Relaxed structures from a DFT study of the In vacancy at the In core of the Lomer edge dislocation in InP (F-43m)

They can include metastable forms and reference structures, such as a clean host or a free molecule. Learned potentials proposed many of the starting structures, and made any amorphous part.

The defect in the dipole's cell (In279P280, charge -3), relaxed in r2SCAN:
559
Lattice="20.6708 -20.9767 -2.0937 20.6722 20.9767 2.0832 0 0 16.707" pbc="T T T"
P 6.971 -5.337 -0.06
In 20.696 -18.769 -0.012
P 22.854 -17.27 -0.012
P 18.733 -17.196 -0.006
In 25.41 -12.857 -0.016
In 21.27 -12.778 -0.004
In 17.208 -12.647 0
In 13.129 -12.445 0.001
P 27.557 -11.391 -0.011
P 23.366 -11.287 -0.007
P 19.285 -11.203 -0.002
P 11.021 -11.087 0.006
P 15.23 -11.095 0.008
In 8.925 -6.898 -0.008
In 13.089 -6.898 -0.002
In 17.188 -6.823 -0.003
In 21.206 -6.742 -0.004
In 25.369 -6.749 -0.006
In 29.591 -6.681 -0.007
In 33.789 -6.676 -0.006
P 11.004 -5.526 0.01
P 15.109 -5.42 -0.005
P 19.127 -5.223 -0.006
P 23.242 -5.23 -0.006
P 27.421 -5.188 -0.006
P 35.957 -5.185 -0.008
P 31.688 -5.091 -0.007
In 12.394 -1.192 -0.012
In 1.564 -0.767 -0.013
In 16.319 -0.831 -0.008
In 20.48 -0.76 -0.005
In 24.691 -0.733 -0.005
In 28.949 -0.655 -0.008
In 34.43 -0.655 -0.008
In 38.691 -0.735 -0.014
P 9.067 -2.488 1.986
In 8.485 1.947 1.954
P 20.224 -20.207 2.082
In 23.125 -15.808 2.082
In 19.012 -15.739 2.085
P 25.297 -14.362 2.081
P 21.121 -14.251 2.084
P 17.117 -14.08 2.086
In 19.295 -9.751 2.084
In 23.378 -9.782 2.082
In 27.554 -9.84 2.08
In 11.013 -9.668 2.085
In 15.207 -9.676 2.089
P 8.915 -8.293 2.089
P 13.112 -8.294 2.094
P 25.461 -8.276 2.081
P 17.268 -8.245 2.086
P 21.323 -8.23 2.082
P 29.615 -8.243 2.08
In 10.993 -4.068 2.068
In 7.072 -3.958 2.065
In 14.976 -3.989 2.079
In 18.899 -3.757 2.083
In 23.022 -3.74 2.082
In 27.274 -3.667 2.082
In 36.112 -3.663 2.079
In 31.692 -3.528 2.08
P 12.964 -2.55 2.075
P 16.793 -2.266 2.082
P 5.254 -2.239 2.062
P 20.885 -2.217 2.082
P 25.048 -2.208 2.083
P 38.334 -2.207 2.077
P 29.362 -2.114 2.08
P 34.018 -2.113 2.08
In 13.534 2.006 2.072
In 4.195 2.153 2.067
In 17.836 2.188 2.082
In 22.015 2.22 2.084
In 26.087 2.26 2.082
In 37.295 2.256 2.078
In 29.914 2.753 2.084
In 33.468 2.752 2.078
P 11.028 3.177 2.062
P 6.454 3.565 2.06
P 15.588 3.605 2.08
P 19.86 3.724 2.085
P 23.977 3.788 2.083
P 27.808 4.075 2.084
P 35.574 4.073 2.079
P 31.691 4.47 2.081
In 8.945 7.955 2.073
In 13.107 7.991 2.088
In 17.32 8.167 2.084
In 21.454 8.224 2.086
In 25.509 8.34 2.086
In 29.583 8.534 2.085
P 11.017 9.569 2.084
P 15.166 9.615 2.089
P 19.365 9.72 2.085
P 23.441 9.794 2.089
P 27.486 9.89 2.088
In 17.351 14.247 2.087
In 21.511 14.242 2.091
In 25.562 14.214 2.063
P 19.474 15.754 2.084
P 23.58 15.754 2.092
In 20.697 -18.77 4.176
P 22.855 -17.271 4.175
P 18.735 -17.199 4.173
In 25.409 -12.856 4.177
In 21.268 -12.776 4.171
In 17.203 -12.642 4.171
In 13.123 -12.439 4.173
P 27.557 -11.391 4.171
P 23.365 -11.286 4.172
P 19.282 -11.201 4.17
P 11.017 -11.075 4.174
P 15.225 -11.088 4.172
In 8.943 -6.875 4.174
In 13.069 -6.866 4.172
In 17.18 -6.814 4.171
In 21.206 -6.743 4.167
In 25.37 -6.749 4.168
In 29.593 -6.682 4.167
In 33.792 -6.676 4.167
P 11 -5.468 4.173
P 6.948 -5.365 4.175
P 15.104 -5.406 4.172
P 19.129 -5.225 4.17
P 23.244 -5.231 4.169
P 27.422 -5.188 4.169
P 35.96 -5.184 4.166
P 31.69 -5.091 4.168
In 9.636 -1.207 4.173
In 12.381 -1.206 4.173
In 1.562 -0.765 4.176
In 5.724 -0.837 4.176
In 16.317 -0.832 4.172
In 20.479 -0.761 4.171
In 24.691 -0.734 4.171
In 28.949 -0.656 4.169
In 34.434 -0.656 4.169
In 38.694 -0.735 4.166
P 7.931 0.64 4.175
P 14.109 0.624 4.173
P 3.743 0.736 4.176
P 18.294 0.743 4.171
P 22.486 0.773 4.172
P 26.688 0.846 4.17
P 36.693 0.843 4.167
P 30.574 1.372 4.171
P 32.807 1.372 4.166
In 11.017 4.75 4.173
In 6.671 5.034 4.175
In 15.389 5.095 4.173
In 19.597 5.2 4.175
In 23.705 5.25 4.172
In 27.696 5.508 4.173
In 35.689 5.504 4.168
In 31.692 5.822 4.17
P 8.923 6.397 4.174
P 13.118 6.416 4.173
P 17.436 6.657 4.173
P 21.604 6.749 4.175
P 25.6 6.905 4.174
P 29.59 7.141 4.172
P 33.795 7.139 4.172
In 11.018 11.135 4.174
In 15.17 11.168 4.174
In 19.35 11.223 4.175
In 23.443 11.262 4.168
In 27.496 11.302 4.173
P 13.091 12.739 4.174
P 17.262 12.721 4.173
P 21.402 12.763 4.179
P 25.47 12.777 4.158
In 19.698 17.245 4.17
In 23.826 17.237 4.165
P 21.829 18.764 4.168
P 20.222 -20.212 6.263
In 23.124 -15.803 6.267
In 19.01 -15.739 6.261
P 25.301 -14.363 6.272
P 21.118 -14.248 6.259
P 17.114 -14.08 6.256
In 23.37 -9.768 6.252
In 27.554 -9.833 6.257
In 11.013 -9.667 6.262
In 15.206 -9.676 6.255
In 19.292 -9.75 6.256
P 8.915 -8.293 6.259
P 13.111 -8.294 6.251
P 25.459 -8.272 6.257
P 17.265 -8.243 6.256
P 21.315 -8.222 6.256
P 29.616 -8.239 6.255
In 10.994 -4.069 6.278
In 7.071 -3.958 6.285
In 14.976 -3.99 6.266
In 18.9 -3.759 6.259
In 23.021 -3.741 6.257
In 27.273 -3.668 6.258
In 36.112 -3.663 6.255
In 31.692 -3.528 6.256
P 12.965 -2.55 6.271
P 16.794 -2.268 6.262
P 5.254 -2.239 6.291
P 20.885 -2.218 6.259
P 25.048 -2.209 6.259
P 38.335 -2.207 6.255
P 29.361 -2.115 6.257
P 34.018 -2.114 6.256
In 13.534 2.006 6.273
In 4.197 2.153 6.285
In 17.835 2.187 6.262
In 22.015 2.219 6.261
In 26.086 2.259 6.259
In 37.296 2.254 6.257
In 33.468 2.749 6.255
In 29.913 2.75 6.26
P 11.028 3.178 6.285
P 6.455 3.564 6.29
P 15.588 3.605 6.265
P 19.86 3.722 6.262
P 23.977 3.787 6.259
P 27.808 4.073 6.26
P 35.574 4.07 6.255
P 31.691 4.468 6.257
In 8.945 7.956 6.275
In 13.108 7.992 6.258
In 17.321 8.165 6.263
In 21.464 8.233 6.26
In 25.509 8.342 6.26
In 29.585 8.538 6.258
P 11.017 9.569 6.263
P 15.167 9.615 6.259
P 19.366 9.717 6.261
P 23.45 9.809 6.26
P 27.486 9.893 6.259
In 17.354 14.247 6.26
In 25.547 14.193 6.259
In 21.52 14.257 6.26
P 19.476 15.758 6.26
P 23.595 15.775 6.26
P 9.068 -2.489 6.36
In 8.486 1.947 6.395
P 18.722 -17.197 8.349
In 21.263 -12.772 8.345
In 25.392 -12.821 8.338
In 17.204 -12.646 8.342
In 13.127 -12.445 8.345
P 27.557 -11.382 8.345
P 23.348 -11.265 8.342
P 19.278 -11.199 8.343
P 11.019 -11.086 8.341
P 15.227 -11.093 8.336
In 13.089 -6.899 8.348
In 17.188 -6.824 8.347
In 21.205 -6.742 8.347
In 25.367 -6.748 8.345
In 29.592 -6.68 8.345
In 33.791 -6.675 8.344
P 11.004 -5.528 8.337
P 15.108 -5.42 8.35
P 19.126 -5.224 8.349
P 23.241 -5.229 8.347
P 27.421 -5.188 8.347
P 35.958 -5.184 8.342
P 31.689 -5.09 8.345
In 20.48 -0.761 8.348
In 24.691 -0.735 8.348
In 28.948 -0.657 8.346
In 34.431 -0.657 8.346
In 38.692 -0.736 8.346
P 22.487 0.772 8.349
P 26.687 0.845 8.347
P 36.69 0.841 8.344
P 30.571 1.372 8.349
P 32.805 1.371 8.343
In 23.706 5.25 8.348
In 27.696 5.508 8.347
In 35.687 5.505 8.341
In 31.691 5.822 8.345
P 13.142 6.442 8.349
P 21.606 6.749 8.346
P 25.6 6.905 8.347
P 29.589 7.141 8.343
P 33.794 7.139 8.341
In 11.021 11.141 8.35
In 15.171 11.172 8.345
In 19.352 11.227 8.344
In 27.496 11.303 8.343
P 13.093 12.743 8.349
P 17.264 12.724 8.346
P 21.405 12.766 8.342
In 20.681 -18.773 8.359
P 22.828 -17.267 8.351
In 8.924 -6.898 8.357
P 6.971 -5.337 8.411
In 12.394 -1.192 8.358
In 5.724 -0.858 8.446
In 1.566 -0.768 8.366
In 16.32 -0.833 8.352
P 14.124 0.632 8.372
P 3.744 0.726 8.374
P 18.298 0.741 8.351
In 11.06 4.774 8.38
In 6.672 5.015 8.41
In 15.395 5.093 8.36
In 19.6 5.199 8.35
P 8.929 6.389 8.366
P 17.441 6.657 8.354
In 23.444 11.264 8.352
P 25.471 12.779 8.36
In 19.699 17.244 8.351
In 23.827 17.237 8.355
P 21.83 18.763 8.351
In 9.655 -1.131 8.509
P 7.915 0.668 8.643
P 20.206 -20.227 10.436
In 23.102 -15.795 10.434
In 18.998 -15.736 10.436
P 25.244 -14.302 10.434
P 21.101 -14.238 10.436
P 17.106 -14.074 10.433
In 19.3 -9.756 10.434
In 23.372 -9.769 10.435
In 27.553 -9.831 10.433
In 11.02 -9.69 10.434
In 15.225 -9.699 10.429
P 8.921 -8.323 10.434
P 13.127 -8.33 10.421
P 17.273 -8.252 10.433
P 25.459 -8.27 10.435
P 21.318 -8.223 10.435
P 29.616 -8.238 10.434
In 14.993 -4.016 10.449
In 18.892 -3.756 10.439
In 23.016 -3.74 10.436
In 27.269 -3.668 10.436
In 36.108 -3.664 10.432
In 31.689 -3.529 10.434
P 12.958 -2.6 10.42
P 16.78 -2.265 10.447
P 20.876 -2.216 10.438
P 25.042 -2.208 10.438
P 38.328 -2.212 10.431
P 29.358 -2.115 10.435
P 34.014 -2.115 10.434
In 17.843 2.189 10.441
In 22.017 2.219 10.437
In 26.086 2.26 10.435
In 37.286 2.255 10.433
In 33.463 2.75 10.432
In 29.91 2.753 10.436
P 19.867 3.723 10.44
P 23.978 3.787 10.437
P 27.806 4.076 10.436
P 35.567 4.073 10.43
P 31.688 4.47 10.434
In 13.118 8.014 10.433
In 17.328 8.176 10.436
In 21.458 8.227 10.433
In 25.51 8.341 10.434
In 29.583 8.534 10.431
P 11.019 9.579 10.438
P 15.177 9.629 10.435
P 19.371 9.727 10.434
P 23.444 9.797 10.431
P 27.487 9.891 10.429
In 17.351 14.246 10.436
In 21.513 14.243 10.432
P 19.474 15.754 10.438
P 23.581 15.756 10.43
In 11.044 -4.184 10.452
In 7.032 -3.901 10.528
P 5.209 -2.222 10.545
In 13.526 2.043 10.46
In 4.156 2.141 10.502
P 11.113 3.214 10.46
P 6.419 3.53 10.506
P 15.607 3.6 10.453
In 8.948 7.962 10.453
In 25.562 14.215 10.456
P 9.17 -2.532 10.704
In 8.491 1.935 11.006
In 20.679 -18.772 12.512
P 22.825 -17.266 12.518
P 18.72 -17.195 12.524
In 21.264 -12.773 12.526
In 25.393 -12.821 12.53
In 17.205 -12.646 12.525
In 13.129 -12.445 12.527
P 27.557 -11.382 12.522
P 23.348 -11.265 12.529
P 19.279 -11.199 12.525
P 11.022 -11.086 12.528
P 15.229 -11.092 12.526
In 13.124 -6.959 12.527
In 8.944 -6.929 12.528
In 17.204 -6.836 12.526
In 21.21 -6.744 12.526
In 25.369 -6.748 12.524
In 29.592 -6.681 12.522
In 33.79 -6.675 12.524
P 11.047 -5.595 12.527
P 6.941 -5.438 12.529
P 15.118 -5.446 12.527
P 19.133 -5.226 12.526
P 23.244 -5.229 12.524
P 27.421 -5.188 12.524
P 35.956 -5.183 12.521
P 31.688 -5.09 12.523
In 12.252 -1.385 12.527
P 9.585 -1.315 12.525
In 1.577 -0.76 12.53
In 16.222 -0.826 12.526
In 20.444 -0.76 12.525
In 24.677 -0.734 12.525
In 28.943 -0.655 12.523
In 34.424 -0.657 12.522
In 38.679 -0.735 12.519
In 6.099 -0.611 12.536
P 13.937 0.547 12.526
P 3.764 0.639 12.53
P 18.236 0.723 12.525
P 22.463 0.767 12.526
P 26.677 0.843 12.524
P 36.676 0.842 12.521
P 30.565 1.375 12.526
P 32.799 1.371 12.52
In 11.11 4.8 12.528
In 6.595 5.095 12.527
In 15.411 5.113 12.526
In 19.606 5.203 12.526
In 23.708 5.252 12.524
In 27.697 5.51 12.525
In 35.682 5.506 12.518
In 31.69 5.824 12.521
P 8.924 6.387 12.527
P 13.167 6.474 12.527
P 17.455 6.672 12.527
P 21.609 6.752 12.524
P 25.602 6.908 12.524
P 29.589 7.144 12.521
P 33.792 7.143 12.519
In 11.023 11.143 12.527
In 15.171 11.174 12.528
In 19.35 11.229 12.525
In 23.426 11.246 12.521
In 27.491 11.29 12.523
P 13.094 12.745 12.528
P 17.262 12.725 12.526
P 25.453 12.748 12.519
P 21.401 12.766 12.525
In 19.698 17.245 12.526
In 23.836 17.229 12.514
P 21.827 18.749 12.53
In 8.473 1.927 14.044
P 9.169 -2.53 14.348
In 7.032 -3.9 14.529
P 5.206 -2.226 14.519
P 20.22 -20.211 14.608
In 23.123 -15.802 14.602
In 19.008 -15.737 14.612
P 25.3 -14.363 14.596
P 21.117 -14.247 14.614
P 17.114 -14.076 14.615
In 19.301 -9.756 14.616
In 23.373 -9.77 14.619
In 27.555 -9.834 14.61
In 11.02 -9.69 14.621
In 15.226 -9.699 14.624
P 8.921 -8.323 14.623
P 13.127 -8.331 14.633
P 17.274 -8.252 14.619
P 25.461 -8.272 14.613
P 21.319 -8.224 14.616
P 29.616 -8.239 14.612
In 11.043 -4.182 14.602
In 14.994 -4.016 14.603
In 18.892 -3.756 14.612
In 23.016 -3.74 14.612
In 27.27 -3.667 14.612
In 36.108 -3.664 14.611
In 31.689 -3.529 14.611
P 12.958 -2.6 14.634
P 16.78 -2.264 14.604
P 20.876 -2.216 14.611
P 25.043 -2.207 14.613
P 38.327 -2.211 14.608
P 29.359 -2.114 14.611
P 34.013 -2.114 14.612
In 13.524 2.044 14.592
In 4.153 2.142 14.557
In 17.842 2.189 14.609
In 22.017 2.219 14.614
In 26.086 2.26 14.613
In 37.285 2.256 14.607
In 29.911 2.754 14.615
In 33.463 2.752 14.606
P 11.108 3.21 14.592
P 6.414 3.532 14.551
P 15.606 3.6 14.6
P 19.866 3.722 14.612
P 23.978 3.789 14.612
P 27.806 4.077 14.614
P 35.567 4.075 14.608
P 31.688 4.472 14.611
In 8.948 7.961 14.602
In 13.118 8.013 14.621
In 17.327 8.175 14.618
In 21.457 8.227 14.614
In 25.507 8.34 14.614
In 29.584 8.534 14.612
P 11.019 9.579 14.616
P 15.176 9.629 14.62
P 19.37 9.726 14.615
P 23.442 9.798 14.614
P 27.486 9.887 14.612
In 17.35 14.247 14.616
In 25.513 14.167 14.613
In 21.514 14.25 14.615
P 19.47 15.754 14.615
P 23.579 15.763 14.614
P 7.913 0.667 16.414
In 9.656 -1.13 16.544
In 5.722 -0.858 16.614
In 6.672 5.015 16.647
P 14.124 0.633 16.68
P 3.742 0.727 16.686
P 18.298 0.743 16.699
P 22.487 0.774 16.702
P 26.688 0.846 16.7
P 36.689 0.843 16.698
P 30.572 1.373 16.702
P 32.806 1.374 16.696
In 11.059 4.77 16.671
In 15.394 5.093 16.693
In 19.599 5.198 16.701
In 23.705 5.251 16.702
In 27.697 5.51 16.703
In 35.688 5.506 16.697
In 31.692 5.824 16.7
P 8.929 6.388 16.688
P 13.141 6.441 16.704
P 17.44 6.658 16.701
P 21.604 6.748 16.702
P 25.6 6.907 16.704
P 29.59 7.143 16.702
P 33.795 7.142 16.701
In 11.02 11.14 16.705
In 15.169 11.172 16.71
In 19.349 11.228 16.705
In 23.425 11.245 16.708
In 27.491 11.29 16.702
P 13.092 12.743 16.706
P 17.26 12.724 16.706
P 25.453 12.747 16.707
P 21.4 12.766 16.704
In 19.697 17.246 16.703
In 23.834 17.226 16.714
P 21.827 18.75 16.697
